Simulation summary

crystal; symmetry; case; experiment; functional; remark; result
TiCo; P-6m2; -; -; DFT-PBE; -; "electronic DOS in a window of about ±0.2 eV centered on the Fermi energy 1.409 states/eV per atom; average Fermi velocity 2.165 10⁵ m/s"
Cs2SnBrClI4; I4mm; -1.5% biaxial strain in the (001) plane; -; MS2; doubtful; direction-averaged hole mass mh (harmonic mean) 0.814 m_e
HfRu2N3; P-3m1; -; -; PET-OMat-S (machine-learned potential); -; lowest optical phonon frequency at Γ (imaginary shown as negative) -137.4 1/cm
NaSn3; Pm-3m; +1.2% uniaxial strain along [001]; -; MACE-MPA-0 (machine-learned potential); -; lowest optical phonon frequency at Γ (imaginary shown as negative) 38.22 1/cm
Al4PAs3; R3m; -; -; DFT-PBEsol; -; electron effective mass m* 0.31 m_e
Lu8Te; P-62m; -2% uniaxial strain along [11-20]; -; DFT-PBE; -; "electronic DOS in a window of about ±0.2 eV centered on the Fermi energy 1.007 states/eV per atom; strain energy per atom 3.028 meV per atom; σ (uniaxial, tension positive) -1.725 GPa"
wurtzite indium arsenide; -; -; InAs (F-43m): bulk modulus = 58 GPa (300 K); DFT-PBE; -; bulk modulus B0 49 GPa
BaSrZr2O6; P4/mmm; +1.8% shear strain between [100] and [001]; -; r2SCAN+rVV10; doubtful; direction-averaged hole mass mh (harmonic mean) 1.267 m_e